Relaxed structures from a DFT study of In on Si's site at the Si core of the Frank partial of vacancy type in SiC (P63mc)

They can include metastable forms and reference structures, such as a clean host or a free molecule. Learned potentials proposed many of the starting structures, and made any amorphous part.

The defect in the dipole's cell (C360InSi359, charge -1), relaxed in r2SCAN:
720
Lattice="15.9459 -19.0004 0.0069 16.0182 19.0004 0.1043 0 0 12.3107" pbc="T T T"
Si 19.472 -8.437 0.048
C 14.197 -6.485 0.049
C 21.25 -9.002 0.051
C 19.479 -6.55 0.069
Si 15.983 -5.928 0.066
Si 21.234 -5.869 0.073
C 16.032 -4.058 0.101
C 21.248 -4.007 0.09
C 10.71 -3.705 0.066
Si 17.797 -3.436 0.105
Si 12.551 -3.334 0.101
C 17.874 -1.563 0.142
Si 21.349 -0.913 0.13
C 8.988 2.862 0.119
C 19.479 3.427 0.14
Si 21.238 4.001 0.13
Si 16.03 4.056 0.147
C 10.688 5.601 0.115
Si 7.116 5.743 0.066
C 16.008 5.93 0.12
C 21.268 5.864 0.098
Si 12.457 6.372 0.118
Si 17.77 6.572 0.112
C 7.125 7.649 0.065
C 12.468 8.25 0.096
C 17.767 8.465 0.09
Si 10.659 8.678 0.087
Si 15.991 9.078 0.09
C 10.663 10.557 0.066
C 12.693 -1.509 0.183
Si 10.982 -0.87 0.233
Si 16.135 -0.933 0.154
C 16.121 0.931 0.184
C 21.201 0.912 0.217
Si 14.388 1.55 0.202
Si 19.501 1.554 0.18
C 14.291 3.41 0.159
Si 10.733 3.743 0.152
C 11.043 0.918 0.291
Si 9.223 1.023 0.397
Si 6.354 0.231 1.224
C 25.369 0.291 1.177
C 4.493 -0.356 1.347
C 7.999 -3.314 1.406
C 2.628 -2.901 1.447
Si 4.456 -2.305 1.419
Si 0.788 0.323 1.43
C 16.782 -16.753 1.473
C 18.616 -14.201 1.521
C 13.233 -14.036 1.505
Si 15.028 -13.489 1.515
Si 20.404 -13.52 1.548
C 15.042 -11.568 1.543
C 9.73 -11.088 1.521
Si 13.286 -10.818 1.537
C 7.944 -8.38 1.503
Si 11.514 -8.143 1.539
C 6.165 -5.67 1.478
Si 7.97 -5.221 1.463
Si 24.261 -1.139 1.499
C 30.899 -0.308 1.545
Si 27.196 0.498 1.468
C 6.348 2.284 1.48
Si 2.661 2.877 1.471
C 20.4 -11.591 1.574
Si 18.606 -10.998 1.562
C 18.597 -9.098 1.581
C 13.266 -8.925 1.554
C 23.923 -8.754 1.601
Si 16.829 -8.456 1.577
Si 22.116 -8.312 1.596
C 16.844 -6.567 1.602
C 22.114 -6.447 1.609
C 11.52 -6.261 1.556
Si 18.611 -5.936 1.612
Si 13.341 -5.83 1.59
Si 23.862 -5.722 1.603
C 18.648 -4.063 1.638
C 13.4 -3.981 1.636
C 23.836 -3.91 1.6
Si 15.185 -3.416 1.646
Si 20.401 -3.402 1.638
Si 9.818 -3.009 1.608
Si 25.497 -3.008 1.597
C 29.113 -2.939 1.573
C 27.358 2.515 1.576
Si 29.176 3.022 1.584
Si 8.037 3.305 1.632
Si 23.865 3.821 1.593
C 8.028 5.215 1.618
C 23.922 5.674 1.587
Si 25.749 6.01 1.61
Si 9.776 6.094 1.646
Si 20.415 6.511 1.641
C 9.796 7.976 1.628
Si 7.981 8.37 1.606
C 15.123 8.421 1.634
C 20.416 8.396 1.622
Si 23.992 8.728 1.611
Si 13.329 8.939 1.631
Si 18.655 9.079 1.625
C 13.319 10.837 1.609
C 18.641 10.978 1.607
Si 11.51 11.294 1.603
Si 22.202 11.419 1.603
Si 16.857 11.634 1.605
C 11.497 13.206 1.591
C 16.841 13.555 1.586
Si 13.216 14.086 1.585
Si 18.638 14.175 1.578
Si 14.972 16.754 1.56
C 15.279 -1.552 1.692
C 20.496 -1.542 1.674
Si 13.553 -0.915 1.719
Si 18.738 -0.933 1.684
C 18.691 0.931 1.733
Si 22.115 1.52 1.724
Si 16.958 1.562 1.723
C 11.678 3.32 1.703
C 16.893 3.44 1.689
C 22.072 3.382 1.662
Si 13.41 3.988 1.693
Si 18.641 4.056 1.681
C 13.371 5.839 1.661
C 18.639 5.934 1.654
Si 15.125 6.535 1.656
C 9.951 -1.179 1.801
C 13.567 0.927 1.752
Si 11.828 1.506 1.805
C 8.765 -0.069 2.044
C 7.282 -0.559 2.61
Si 7.18 -2.508 2.9
Si 3.564 0.305 2.919
In 24.444 1.196 2.903
C 14.039 -16.694 3.012
Si 15.868 -16.1 3.018
C 15.912 -14.173 3.05
Si 12.388 -13.285 3.049
Si 8.847 -7.844 3.042
C 8.833 -5.944 3.02
Si 5.312 -4.945 3.009
C 5.346 -3.001 2.969
C 1.72 -0.325 2.958
C 3.585 2.237 3.001
Si 5.402 2.907 3.027
Si 17.71 -13.557 3.064
C 17.716 -11.638 3.094
C 12.391 -11.37 3.073
Si 15.941 -10.969 3.088
Si 21.263 -10.889 3.122
Si 10.638 -10.563 3.063
C 15.935 -9.073 3.109
C 21.25 -9.003 3.13
C 10.601 -8.67 3.072
Si 14.178 -8.363 3.101
Si 19.473 -8.436 3.126
Si 24.798 -8.047 3.142
C 14.197 -6.485 3.127
C 19.481 -6.548 3.147
C 24.8 -6.181 3.14
Si 15.983 -5.928 3.144
Si 10.662 -5.569 3.095
Si 26.523 -5.277 3.138
C 10.71 -3.705 3.144
C 26.499 -3.357 3.133
Si 22.999 -3.314 3.141
Si 28.159 -2.336 3.109
C 23.184 -1.417 3.122
C 28.066 -0.283 3.06
Si 29.957 0.35 3.083
C 24.701 3.277 3.133
Si 26.535 3.345 3.126
C 5.381 4.869 3.08
C 26.618 5.277 3.144
Si 7.116 5.743 3.144
Si 23.074 6.339 3.148
C 7.125 7.649 3.142
C 10.663 10.557 3.144
C 21.303 10.852 3.145
C 15.974 10.981 3.148
Si 14.173 11.551 3.144
Si 19.537 11.589 3.142
C 14.147 13.491 3.127
C 19.528 13.509 3.121
Si 15.927 14.188 3.121
C 15.905 16.116 3.101
Si 17.727 16.751 3.088
Si 21.237 -5.866 3.151
C 16.033 -4.058 3.179
C 21.256 -4.001 3.169
Si 17.799 -3.435 3.183
Si 12.551 -3.335 3.179
C 17.876 -1.563 3.219
Si 16.137 -0.934 3.232
Si 21.385 -0.903 3.213
C 8.988 2.862 3.196
C 14.293 3.409 3.237
C 19.491 3.425 3.224
Si 10.733 3.743 3.23
Si 21.25 3.99 3.21
Si 16.033 4.056 3.225
C 10.688 5.602 3.193
C 16.009 5.93 3.198
C 21.275 5.857 3.184
Si 12.457 6.372 3.195
Si 17.771 6.572 3.19
C 12.468 8.25 3.174
C 23.074 8.216 3.15
C 17.767 8.465 3.168
Si 10.659 8.677 3.165
Si 21.32 8.961 3.157
Si 15.991 9.078 3.168
C 12.692 -1.51 3.26
Si 10.982 -0.87 3.311
C 16.124 0.93 3.262
C 21.3 0.93 3.326
Si 14.39 1.55 3.28
Si 19.556 1.554 3.275
C 11.042 0.918 3.369
Si 9.223 1.023 3.474
Si 6.353 0.231 4.301
C 4.492 -0.356 4.424
Si 7.97 -5.221 4.541
C 7.999 -3.314 4.484
C 2.628 -2.901 4.524
Si 4.456 -2.305 4.497
Si 0.788 0.323 4.507
Si 2.661 2.877 4.549
C 16.782 -16.753 4.551
C 18.616 -14.201 4.599
C 13.235 -14.034 4.583
Si 15.03 -13.488 4.594
Si 20.404 -13.52 4.626
C 15.043 -11.568 4.622
C 9.732 -11.085 4.599
Si 18.606 -10.997 4.64
Si 13.287 -10.817 4.617
C 13.266 -8.924 4.635
C 7.945 -8.379 4.582
Si 11.514 -8.143 4.618
C 11.52 -6.26 4.635
C 6.165 -5.67 4.555
C 30.899 -0.308 4.625
Si 27.222 0.498 4.62
C 6.348 2.284 4.557
Si 14.972 16.754 4.638
C 20.4 -11.591 4.652
C 18.597 -9.098 4.658
C 23.923 -8.754 4.68
Si 16.829 -8.456 4.655
Si 22.116 -8.312 4.673
C 16.845 -6.567 4.68
C 22.114 -6.447 4.687
Si 18.612 -5.936 4.689
Si 13.34 -5.83 4.669
Si 23.863 -5.724 4.68
C 18.65 -4.063 4.715
C 13.399 -3.981 4.713
C 23.838 -3.912 4.681
Si 15.185 -3.417 4.723
Si 20.403 -3.4 4.714
Si 9.818 -3.01 4.686
Si 25.497 -3.008 4.674
C 29.113 -2.939 4.652
C 20.501 -1.539 4.747
Si 24.26 -1.136 4.672
C 25.382 0.325 4.673
C 27.366 2.519 4.654
Si 29.182 3.025 4.66
Si 8.037 3.305 4.709
Si 23.878 3.838 4.678
C 8.028 5.215 4.696
C 23.925 5.684 4.695
C 13.371 5.839 4.738
C 18.64 5.934 4.732
Si 25.753 6.015 4.685
Si 9.776 6.094 4.723
Si 15.125 6.535 4.733
Si 20.416 6.511 4.719
C 9.796 7.977 4.706
Si 7.981 8.37 4.684
C 15.123 8.421 4.711
C 20.416 8.396 4.701
Si 23.992 8.73 4.691
Si 13.329 8.939 4.708
Si 18.655 9.079 4.703
C 13.319 10.837 4.687
C 18.641 10.978 4.685
Si 11.51 11.294 4.682
Si 22.202 11.42 4.681
Si 16.857 11.634 4.683
C 11.497 13.206 4.672
C 16.841 13.555 4.663
Si 13.216 14.086 4.663
Si 18.638 14.175 4.656
C 15.279 -1.553 4.768
Si 13.552 -0.915 4.796
Si 18.742 -0.934 4.759
C 13.567 0.926 4.828
C 18.702 0.93 4.807
Si 16.965 1.562 4.796
C 11.678 3.32 4.781
C 16.896 3.439 4.766
C 22.095 3.369 4.762
Si 13.41 3.988 4.77
Si 18.644 4.056 4.759
C 9.95 -1.179 4.879
Si 11.828 1.506 4.882
Si 22.189 1.52 4.931
C 8.764 -0.069 5.122
C 7.282 -0.558 5.687
C 5.346 -3.001 6.046
Si 7.18 -2.508 5.978
C 1.721 -0.325 6.036
Si 3.565 0.305 5.997
Si 24.519 1.256 5.982
C 14.044 -16.691 6.091
Si 15.871 -16.098 6.096
C 15.914 -14.172 6.128
Si 17.711 -13.557 6.142
Si 12.379 -13.296 6.125
Si 10.636 -10.564 6.141
Si 8.847 -7.844 6.12
C 8.833 -5.944 6.098
Si 5.312 -4.945 6.086
C 3.586 2.237 6.079
Si 5.402 2.907 6.105
C 17.717 -11.637 6.172
C 12.383 -11.379 6.15
Si 15.942 -10.969 6.166
Si 21.263 -10.888 6.2
C 15.935 -9.073 6.187
C 21.251 -9.001 6.208
C 10.6 -8.671 6.151
Si 14.178 -8.363 6.18
Si 19.472 -8.436 6.204
Si 24.798 -8.046 6.221
C 14.197 -6.485 6.205
C 19.48 -6.549 6.225
C 24.801 -6.178 6.22
Si 15.983 -5.928 6.222
Si 21.236 -5.868 6.228
Si 10.662 -5.569 6.173
Si 26.523 -5.271 6.218
C 21.252 -4.005 6.247
C 10.71 -3.705 6.221
Si 22.993 -3.325 6.222
C 26.5 -3.345 6.214
Si 28.169 -2.334 6.191
C 23.157 -1.438 6.208
C 28.111 -0.275 6.16
Si 29.975 0.352 6.173
C 24.696 3.093 6.192
Si 26.543 3.323 6.199
C 5.382 4.869 6.158
C 26.6 5.252 6.22
Si 7.116 5.743 6.222
Si 23.07 6.347 6.231
C 7.126 7.649 6.22
C 23.072 8.221 6.233
C 17.767 8.465 6.245
Si 10.659 8.677 6.242
Si 21.319 8.963 6.236
Si 15.991 9.078 6.245
C 10.663 10.557 6.223
C 21.302 10.853 6.223
C 15.974 10.981 6.226
Si 14.174 11.551 6.222
Si 19.537 11.589 6.22
C 14.148 13.491 6.205
C 19.528 13.509 6.199
Si 15.928 14.187 6.199
C 15.905 16.116 6.179
Si 17.728 16.751 6.166
C 16.033 -4.058 6.256
Si 17.798 -3.436 6.259
Si 12.55 -3.335 6.256
C 17.876 -1.564 6.293
C 12.692 -1.51 6.337
Si 16.136 -0.934 6.307
Si 21.367 -0.913 6.296
C 16.124 0.93 6.335
C 8.987 2.862 6.274
C 14.293 3.409 6.313
C 19.492 3.424 6.303
Si 10.732 3.743 6.307
Si 21.25 3.993 6.294
Si 16.032 4.056 6.301
C 10.687 5.602 6.27
C 16.009 5.93 6.275
C 21.273 5.858 6.262
Si 12.457 6.373 6.272
Si 17.77 6.572 6.267
C 12.468 8.25 6.251
Si 10.981 -0.87 6.388
C 11.041 0.918 6.445
C 21.28 0.918 6.428
Si 14.39 1.55 6.355
Si 19.545 1.551 6.357
Si 9.222 1.023 6.551
Si 6.354 0.231 7.378
C 4.494 -0.356 7.501
C 16.784 -16.753 7.629
C 6.165 -5.67 7.633
Si 7.971 -5.22 7.618
C 7.999 -3.314 7.562
C 2.629 -2.901 7.602
Si 4.457 -2.304 7.574
Si 0.793 0.323 7.588
C 25.264 0.465 7.578
C 6.348 2.284 7.635
Si 2.662 2.877 7.627
C 18.617 -14.201 7.677
C 13.232 -14.035 7.661
Si 15.029 -13.488 7.671
Si 20.404 -13.52 7.704
C 15.041 -11.568 7.699
C 20.4 -11.591 7.73
C 9.729 -11.093 7.676
Si 18.606 -10.997 7.718
Si 13.284 -10.821 7.694
C 18.597 -9.098 7.736
C 13.265 -8.927 7.711
Si 16.829 -8.457 7.732
C 7.945 -8.379 7.66
Si 11.514 -8.144 7.696
C 11.52 -6.261 7.713
Si 13.34 -5.83 7.746
C 29.116 -2.939 7.732
Si 24.23 -1.098 7.718
C 30.909 -0.307 7.708
Si 27.193 0.527 7.664
C 27.367 2.522 7.732
Si 29.185 3.025 7.739
Si 23.877 3.802 7.746
C 16.842 13.555 7.741
Si 13.218 14.086 7.742
Si 18.638 14.175 7.733
Si 14.976 16.754 7.718
C 23.924 -8.753 7.758
Si 22.118 -8.309 7.751
C 16.844 -6.568 7.758
C 22.118 -6.442 7.765
Si 18.611 -5.937 7.767
Si 23.867 -5.716 7.759
C 18.646 -4.065 7.793
C 13.399 -3.981 7.791
C 23.847 -3.898 7.76
Si 15.184 -3.417 7.8
Si 20.398 -3.405 7.792
Si 9.818 -3.009 7.764
Si 25.498 -2.976 7.753
C 15.277 -1.553 7.844
C 20.489 -1.545 7.826
Si 18.733 -0.936 7.836
Si 8.037 3.305 7.787
C 16.892 3.44 7.843
C 22.089 3.364 7.838
Si 13.408 3.989 7.847
Si 18.64 4.056 7.837
C 8.028 5.215 7.773
C 23.929 5.653 7.754
C 13.37 5.84 7.815
C 18.637 5.934 7.809
Si 25.751 6.005 7.763
Si 9.776 6.094 7.801
Si 15.124 6.536 7.81
Si 20.413 6.511 7.797
C 9.796 7.976 7.784
Si 7.981 8.37 7.762
C 15.122 8.422 7.788
C 20.414 8.396 7.778
Si 23.992 8.73 7.77
Si 13.328 8.939 7.786
Si 18.654 9.079 7.78
C 13.319 10.838 7.765
C 18.641 10.978 7.762
Si 11.51 11.295 7.76
Si 22.202 11.42 7.759
Si 16.857 11.633 7.76
C 11.497 13.208 7.75
Si 13.551 -0.915 7.873
C 13.564 0.926 7.903
C 18.689 0.928 7.883
Si 16.955 1.562 7.872
C 11.677 3.32 7.858
C 9.951 -1.178 7.957
Si 11.827 1.506 7.958
Si 22.165 1.515 8.014
C 8.765 -0.069 8.199
C 7.282 -0.558 8.765
Si 24.476 1.28 9.038
C 5.346 -3.001 9.124
Si 7.181 -2.508 9.056
C 1.727 -0.325 9.114
Si 3.568 0.305 9.075
C 14.041 -16.692 9.169
Si 15.871 -16.099 9.174
C 15.912 -14.172 9.206
Si 17.71 -13.557 9.219
Si 12.378 -13.297 9.205
C 17.716 -11.638 9.249
C 12.382 -11.381 9.228
Si 15.94 -10.969 9.244
Si 10.634 -10.567 9.219
C 10.6 -8.673 9.228
Si 8.848 -7.843 9.198
C 8.834 -5.944 9.175
Si 5.313 -4.945 9.164
C 28.068 -0.272 9.217
Si 29.964 0.353 9.241
C 3.587 2.237 9.157
Si 5.403 2.907 9.183
C 5.382 4.869 9.236
Si 17.73 16.751 9.243
Si 21.263 -10.888 9.277
C 15.935 -9.073 9.264
C 21.251 -9 9.285
Si 14.177 -8.365 9.257
Si 19.473 -8.436 9.281
Si 24.798 -8.045 9.298
C 14.196 -6.487 9.282
C 19.481 -6.549 9.303
C 24.801 -6.177 9.297
Si 15.982 -5.929 9.299
Si 21.237 -5.867 9.306
Si 10.662 -5.568 9.251
Si 26.521 -5.269 9.294
C 16.03 -4.059 9.333
C 21.253 -4.004 9.324
C 10.711 -3.704 9.299
Si 17.795 -3.437 9.337
Si 12.551 -3.334 9.334
Si 22.993 -3.317 9.296
C 26.495 -3.34 9.29
Si 28.16 -2.334 9.265
C 23.151 -1.424 9.275
C 24.692 3.103 9.268
Si 26.538 3.324 9.28
C 26.599 5.251 9.299
C 10.688 5.602 9.348
Si 7.116 5.743 9.299
C 21.271 5.856 9.337
Si 23.073 6.33 9.303
Si 17.768 6.573 9.344
C 7.126 7.65 9.298
C 23.074 8.209 9.306
C 12.468 8.25 9.329
C 17.766 8.466 9.322
Si 10.659 8.677 9.32
Si 21.32 8.96 9.312
Si 15.99 9.078 9.323
C 10.663 10.557 9.3
C 21.304 10.851 9.3
C 15.974 10.981 9.303
Si 14.174 11.551 9.3
Si 19.538 11.588 9.298
C 14.149 13.49 9.282
C 19.529 13.509 9.277
Si 15.929 14.187 9.277
C 15.908 16.114 9.257
C 17.869 -1.566 9.37
C 12.693 -1.509 9.415
Si 16.132 -0.934 9.384
Si 21.355 -0.913 9.371
C 16.114 0.93 9.409
Si 14.384 1.55 9.431
Si 19.525 1.552 9.432
C 8.988 2.862 9.352
C 14.289 3.41 9.39
C 19.486 3.425 9.379
Si 10.733 3.743 9.385
Si 21.245 3.991 9.372
Si 16.028 4.057 9.378
C 16.007 5.931 9.352
Si 12.457 6.373 9.35
Si 10.982 -0.87 9.466
C 11.043 0.918 9.524
C 21.252 0.916 9.498
Si 9.223 1.023 9.629
Si 6.354 0.231 10.457
C 7.999 -3.314 10.639
C 4.494 -0.356 10.58
C 25.243 0.472 10.596
C 16.783 -16.753 10.706
C 13.23 -14.037 10.739
Si 15.027 -13.489 10.749
C 7.945 -8.38 10.735
C 6.165 -5.67 10.71
Si 7.97 -5.22 10.696
C 2.629 -2.901 10.68
Si 4.457 -2.304 10.653
Si 0.793 0.323 10.661
Si 27.178 0.527 10.733
C 6.348 2.284 10.713
Si 2.662 2.877 10.704
C 18.617 -14.201 10.754
Si 20.404 -13.52 10.781
C 15.04 -11.569 10.777
C 20.4 -11.591 10.807
C 9.728 -11.095 10.755
Si 18.606 -10.998 10.795
Si 13.283 -10.822 10.772
C 18.597 -9.098 10.813
C 13.265 -8.928 10.789
C 23.923 -8.753 10.835
Si 16.829 -8.457 10.81
Si 22.118 -8.309 10.829
Si 11.514 -8.144 10.773
C 16.843 -6.568 10.835
C 22.117 -6.442 10.842
C 11.52 -6.261 10.79
Si 18.61 -5.937 10.844
Si 13.34 -5.83 10.823
Si 23.867 -5.714 10.836
C 23.845 -3.897 10.834
Si 9.818 -3.009 10.841
Si 25.495 -2.972 10.833
C 29.115 -2.939 10.805
Si 24.224 -1.093 10.784
C 30.909 -0.308 10.775
C 27.362 2.52 10.809
Si 29.182 3.023 10.818
Si 23.872 3.793 10.832
C 23.927 5.648 10.833
Si 25.749 6.002 10.843
Si 7.981 8.37 10.839
Si 23.992 8.729 10.844
C 13.319 10.838 10.842
C 18.64 10.979 10.84
Si 11.51 11.295 10.836
Si 22.202 11.419 10.836
Si 16.857 11.634 10.838
C 11.497 13.207 10.824
C 16.842 13.555 10.819
Si 13.218 14.086 10.817
Si 18.638 14.175 10.811
Si 14.975 16.754 10.792
C 18.644 -4.066 10.87
C 13.399 -3.981 10.869
Si 15.184 -3.416 10.878
Si 20.395 -3.407 10.868
C 15.278 -1.552 10.924
C 20.481 -1.549 10.9
Si 18.726 -0.936 10.912
Si 16.942 1.563 10.946
Si 8.037 3.305 10.865
C 11.678 3.32 10.936
C 16.887 3.44 10.919
C 22.083 3.361 10.912
Si 13.409 3.989 10.926
Si 18.634 4.059 10.911
C 8.028 5.215 10.851
C 13.37 5.839 10.894
C 18.635 5.936 10.885
Si 9.776 6.094 10.879
Si 15.125 6.536 10.888
Si 20.411 6.514 10.872
C 9.796 7.976 10.861
C 15.122 8.422 10.866
C 20.414 8.398 10.853
Si 13.329 8.939 10.864
Si 18.653 9.08 10.857
C 9.951 -1.178 11.034
Si 13.552 -0.914 10.952
C 13.566 0.927 10.983
C 18.664 0.928 10.951
Si 11.828 1.506 11.037
Si 22.15 1.506 11.068
C 8.765 -0.069 11.277
C 7.283 -0.558 11.843
Si 7.181 -2.508 12.133
Si 24.465 1.248 12.122
C 14.042 -16.692 12.245
Si 5.312 -4.945 12.242
C 5.346 -3.001 12.202
C 1.721 -0.325 12.191
Si 3.565 0.305 12.153
C 3.586 2.237 12.234
Si 15.869 -16.099 12.251
C 15.913 -14.172 12.282
Si 17.71 -13.557 12.296
Si 12.376 -13.299 12.284
C 17.716 -11.637 12.327
C 12.382 -11.381 12.306
Si 15.941 -10.969 12.321
Si 10.635 -10.566 12.296
C 15.935 -9.073 12.342
C 10.6 -8.672 12.305
Si 14.178 -8.363 12.334
Si 8.847 -7.845 12.275
C 8.833 -5.945 12.253
Si 10.662 -5.569 12.328
Si 28.165 -2.331 12.339
C 23.139 -1.435 12.341
C 28.107 -0.274 12.274
Si 29.971 0.352 12.307
Si 5.402 2.907 12.26
C 5.382 4.869 12.313
C 15.905 16.116 12.334
Si 17.727 16.751 12.321
Si 21.263 -10.888 12.354
Si 24.798 -8.045 12.375
C 24.8 -6.177 12.373
Si 26.523 -5.271 12.369
Si 22.986 -3.322 12.37
C 26.5 -3.347 12.363
C 24.689 3.084 12.353
Si 26.531 3.316 12.362
C 26.596 5.248 12.378
Si 23.069 6.342 12.375
C 23.072 8.217 12.38
Si 21.319 8.961 12.389
C 21.302 10.853 12.377
C 15.974 10.981 12.381
Si 14.174 11.551 12.377
Si 19.537 11.589 12.375
C 14.148 13.491 12.359
C 19.528 13.509 12.354
Si 15.928 14.187 12.354
